Calculated properties

LiNO3 (space group R-3c)
functional: r²SCAN
crystallographic density Dx: 2.42 g cm⁻³
energy relative to the most stable decomposition products: -268 meV per atom
atomization energy per atom: 4.01 eV atom⁻¹
observed: density 2.36 g/cm³